Q: What does rev-vdW-DF2 give for Zn(C2H5)2 on Cl-precovered Mo(110) (8.0 Cl/nm²) (periodic surface cell of 1.12 square nanometres) (remark: a rough estimate, and no saddle)?
A: The energy cost of forcing the molecule through the layer, with respect to the gas is 0.25 eV.